crystal  case  method  remark  result
the aqueous cleavage of the Si-N bond of SiF3-NHSiH3 (a cluster model of silicon nitride) by acid hydrolysis with H3O⁺  3 further explicit waters, etchant at 1 mol/L, associative path  LC-ωPBE-D3(BJ)/SMD//B3LYP-D4  this method missed its lab check; probably too high, as the hydronium must stay beside the bond  Gibbs free energy of the reactant complex relative to the separated reactants at 25 °C 36.9 kJ/mol; ΔG_TS1 relative to the sum of the isolated reactants (Si–O bond making, T = 25 °C) 55.9 kJ/mol; ΔG of the first intermediate (adduct) vs. separated reactants at 25 °C 47.0 kJ/mol; free energy at 25 °C of the second activated complex (2 hydrogen transfers) relative to the sum of the individual reactant free energies 47.5 kJ/mol; relative free energy of the product complex (PC) at 25 °C, with the sum of the isolated reactants set to zero -25.8 kJ/mol
hydrolytic splitting of the BF2-OSi(OH)3 cluster (borosilicate glass model) at its B-O linkage by H3O⁺ in acidic aqueous solution  explicit solvation by 3 further H2O, 1 mol dm⁻³ etchant, by an associative mechanism  PBE0-D3(BJ)/SMD//B3LYP-D4  this method missed its lab check; probably too high, as the hydronium must stay beside the bond  Gibbs free energy of the reactant complex relative to the separated reactants at 25 °C 27.5 kJ/mol; first transition-state free energy with respect to infinitely separated reactants (boron–oxygen bond formation and hydrogen transfer, 25 °C) 27.0 kJ/mol; ΔG of the first intermediate (adduct) vs. separated reactants at 25 °C 1.6 kJ/mol; Gibbs free energy change from the separated reactants to the second intermediate, an adduct, at 25 °C 10.7 kJ/mol; relative free energy of the product complex (PC) at 25 °C, with the sum of the isolated reactants set to zero 8.7 kJ/mol